## AlNbCN (P3m1), boron incorporated on the carbon sublattice (BC), 1/9 substitution
DFT-r2SCAN results
electronic DOS in a window of about ±0.4 eV centered on the Fermi energy: 0.360 states/eV per atom

## Y₂Ni₃ZnGa₄ (P4̄m2), neutral nickel-site vacancy (VNi) (5-fold site), calculated in a cell of 30 atoms
DFT-HSE06 results
electronic DOS in a window of about ±0.4 eV centered on the Fermi energy: 0.466 states/eV per atom

## C15 ZrCo2 (Fd-3m)
SCAN results
electronic DOS in a window of about ±0.4 eV centered on the Fermi energy: 1.198 states/eV per atom

## Hf2CoCu (P4/mmm)
DFT-PBEsol results
remark: doubtful: the cells may be in different spin or electronic states, so their differences needn't come from the stated change
electronic DOS in a window of about ±0.4 eV centered on the Fermi energy: 0.932 states/eV per atom

## NiAs-type SnCu, palladium incorporated on the tin sublattice (PdSn), x_Pd = 12.5%
r2SCAN-L results
electronic DOS in a window of about ±0.4 eV centered on the Fermi energy: 0.368 states/eV per atom

## Mn2Zr2CGe2 (I4/mmm), neutral C vacancy, 35-atom cell
DFT-PBEsol results
electronic DOS in a window of about ±0.4 eV centered on the Fermi energy: 0.701 states/eV per atom
spin polarization around the Fermi energy: -2.81 %
net spin magnetisation per cell: 12.49 Bohr magnetons
largest local spin magnetic moment μ_spin: 1.382 Bohr magnetons

## Rb₂TiF₅ (P4/mmm)
TM results
electronic DOS in a window of about ±0.4 eV centered on the Fermi energy: 0.277 states/eV per atom
spin polarization around the Fermi energy: 99.96 %
largest local spin magnetic moment μ_spin: 0.884 Bohr magnetons

## Ta2Al (I41/amd)
r2SCAN+SOC results
electronic DOS in a window of about ±0.4 eV centered on the Fermi energy: 0.477 states/eV per atom

## ZrVCo₄ (F4̄3m), neutral cobalt on the vanadium site (Co_V), calculated in a cell of 24 atoms
MGGAC results
electronic DOS in a window of about ±0.4 eV centered on the Fermi energy: 0.824 states/eV per atom
spin polarization around the Fermi energy: -22.34 %
net spin magnetisation per cell: 28.73 Bohr magnetons
largest local spin magnetic moment μ_spin: 1.878 Bohr magnetons

## La₂Cu₂O₅ (Pbam), zinc incorporated on the copper sublattice (ZnCu), 1/8 substitution
DFT-PBEsol results
electronic DOS in a window of about ±0.4 eV centered on the Fermi energy: 0.232 states/eV per atom

## Ta2WS5Se (Cm), P substituting for S (site 3 of 3), 1 in 20
HSE06+D3(BJ) results
electronic DOS in a window of about ±0.4 eV centered on the Fermi energy: 0.324 states/eV per atom

## Sc₄PSe₂S (P2/m), tellurium incorporated on the sulfur sublattice (TeS), 1/4 substitution
DFT-r2SCAN results
electronic DOS in a window of about ±0.4 eV centered on the Fermi energy: 0.467 states/eV per atom

## AgAl6 (I4/mmm), neutral Al vacancy (site 3 of 3), 35-atom cell
optB88-vdW results
electronic DOS in a window of about ±0.4 eV centered on the Fermi energy: 0.341 states/eV per atom

## Co4Cu (P-6m2), Ag substituting for Cu, 25% Ag
DFT-r2SCAN results
electronic DOS in a window of about ±0.4 eV centered on the Fermi energy: 0.788 states/eV per atom
spin polarization around the Fermi energy: -66.34 %
net spin magnetisation per cell: 28.09 Bohr magnetons
largest local spin magnetic moment μ_spin: 1.895 Bohr magnetons

## FeCo₂Si₂ (Pmma)
DFT-PBEsol results
electronic DOS in a window of about ±0.4 eV centered on the Fermi energy: 0.768 states/eV per atom
spin polarization around the Fermi energy: -31.12 %
largest local spin magnetic moment μ_spin: 1.986 Bohr magnetons

## WOBr₂I₂ (C2/m)
DFT (LDA) results
electronic DOS in a window of about ±0.4 eV centered on the Fermi energy: 0.294 states/eV per atom